Simulation summary

Crystal; Space group; Functional; Result
LaMg2TaN4; Pmn2_1, #31; r²SCAN; "average QTAIM atomic volume of La 20.8 Å^3; average QTAIM atomic volume of Mg 5.5 Å^3; average QTAIM atomic volume of Ta 12.2 Å^3; average QTAIM atomic volume of N 19.0 Å^3"
Zr3RhZn2; P4/mmm; r²SCAN; "Zr 4d partial density of states at the Fermi level per eV per Zr atom 0.62; Rh 4d partial density of states at the Fermi level per eV per Rh atom 0.42; Zn 3d partial density of states at the Fermi level per eV per Zn atom 0.008"